Calculated properties

At the PBE0-D3(BJ)/SMD//B3LYP-D4 level, hydrolytic cleavage of the silicon–carbon bond of the low-k organosilicate model compound Si(CH3)(OH)2-CH3 by H3O⁺ in aqueous acid (dissociative reaction path, 1 M etchant, 3 added explicit waters) (remark: this method missed its lab check; no saddle was found, so a constrained structure stands in for it; probably too high, as the hydronium must stay beside the bond) shows a Gibbs free energy of TS2 (Si–O bond formation) relative to the separated reactants at 25 °C of 112.7 kJ/mol.